Compound; Space group; Case; Method; Density of states within about 0.4 eV of the Fermi level [states/eV per atom]
Al₁₀MnTa; P312; neutral Al vacancy (VAl) (site 4 of 5), 36 atoms/cell; PBE; 0.367